Calculated properties

a learned potential, on slabs that it relaxed and DFT didn't run on CsHf10RhZn3Bi4 (No. 99) finished: mean surface energy of the equilibrium shape, from slabs that a learned potential relaxed and DFT didn't = 0.60 J/m², share of the equilibrium shape on its main form of face, from slabs that a learned potential relaxed and DFT didn't = 64 %, flatness of the equilibrium shape, from slabs that a learned potential relaxed and DFT didn't = 3.53, elongation of the equilibrium shape, from slabs that a learned potential relaxed and DFT didn't = 1, sphericity of the equilibrium shape, from slabs that a learned potential relaxed and DFT didn't = 0.70
r²SCAN run on Mg9W12(OH)2S24Br16 (No. 143) finished: energy of formation = -1.3 eV/atom
HSE run on GeO2 (No. 230) finished: calculated least direct gap = 4.88 eV; vs lab value: GeO2 (rutile, P42/mnm): band gap = 4.68 eV
r²SCAN run on YGeO (P4/nmm) finished: net moment = 0.0 μB/atom
r²SCAN run on Cs2CuMnSe2S2 (No. 43) finished: density = 4.04 g/cm³, energy above competing phases = 48 meV/atom, cohesive energy = 3.37 eV/atom
r²SCAN run on ReB (P-3m1) finished: density = 15.62 g/cm³, cohesive energy = 7.24 eV/atom, states at Fermi level = 0.308 per eV per atom
the study of doping limits (r²SCAN+rVV10, against HSE06's band edges) run on Mg2GeSiP4 (I-4) finished: p-type doping limit above the valence-band top = 0.45 eV, n-type doping limit below the conduction-band bottom = 0.07 eV, higher doping limit = 0.45 eV
r²SCAN run on ZnZr4N3(10-12) surface (No. 194) finished: surface energy = 2.0 J/m2